| Crystal | Symmetry | System | Method | Result |
|---|---|---|---|---|
| ordered Zr$_{0.25}$Ti$_{1.75}$N | Amm2 | - | r²SCAN | longest distance from N to its first shell of neighbours 2.205 Å |
| ordered TiSi$_{0.75}$Ge$_{0.25}$ | P2/m | [100] axis strained uniaxially by +4.5% | WC | theoretical band gap 0.00 eV |
| FeCu$_{2}$Co$_{2}$Pt$_{4}$ | Cm | - | EAM (force field) | volume 12.6 Å³/atom |
| RuCo2NiAl4 | P4/mmm | +2.4% biaxial strain in the (100) plane, other dimensions held | HSE03 | density of states within about 0.2 eV of the Fermi level 0.242 states/eV per atom; spin polarisation near the Fermi level 8.59 %; largest spin moment on one atom 1.358 μB |